DFT results

compound, symmetry, theory, calculated band gap [eV], measured
orthorhombic PbCdSn2Te3Se, "Pmmm, No. 47", DFT-HSE06, 0.00, -
rhombohedral ZrOHI, "R-3m, No. 166", HSE06+D3(BJ), 2.98, -
hexagonal HfZrMoN3, "P-6m2, No. 187", HISS, 0.00, -
rhombohedral KTaO3, "R-3, No. 148", DSH, 7.93, KTaO3 (Pm-3m): band gap 3.6 eV (n-type)